Q: What does PW91 give for a 2D slab of vanadium telluride VTe2 (2L, θ = 180°, Te atop Te)?
A: The net magnetic moment μ is 0.3 Bohr magnetons per atom.

Task: estimate the GGA-PBEsol result for CdZnC2O6 (R32, no. 155) ((2,2) superlattice).
Answer: volume per atom 10 Å3/atom

Task: estimate the CHGNet 0.3.0 (machine-learned potential) result for InGaAl2P4 (Pm) (2 + 2 superlattice).
Answer: volume per atom 22 Å3/atom

Task: estimate the MACE-MPA-0 (machine-learned potential) result for CuCoAs2P2 (P-1, no. 2) ((2,2) superlattice).
Answer: shear modulus (VRH average) 44.84 GPa, Hill-averaged Young's modulus 117.4 GPa and maximum zone-centre vibrational frequency of the computational cell 370.2 cm⁻¹

Task: estimate the GGA-PBEsol result for the tantalum niobium nitride TaNb5N6 (P-62m, no. 189).
Answer: electronic density of states near the Fermi level (within about 0.4 eV) 0.202 states/eV per atom

Q: What does r2SCAN meta-GGA give for α-BeBr2?
A: The theoretical band gap is 5.8 eV.

Task: estimate the PBE+D3(BJ) result for a 2D slab of platinum nickel selenide PtNiSe2 (2L, θ = 180°, Se atop Pt) (remark: doubtful).
Answer: vacuum work function 5.0 eV

Task: estimate the HSE06@PBE result for a sheet of Ga2SeS (two layers, turned 180°, S over Se).
Answer: theoretical band gap 2.7 eV